Computed values

HSE06 run on Ti2NiPd (Cmmm) finished: calculated band gap = 0.00 eV